DFT results

tetragonal indium(II) telluride (I4/mcm) was studied in r2SCAN meta-GGA, where its lattice constant a equals 8.590 Å and its lattice constant c equals 7.203 Å. When it is measured, a = 8.437, c = 7.139 Å (TlSe type, tetragonal).

Hg<sub>5</sub>CdTe<sub>6</sub> (P1) was studied in r2SCAN meta-GGA, where its lattice constant a equals 4.648 Å, its lattice constant b equals 8.053 Å and its lattice constant c equals 12.29 Å.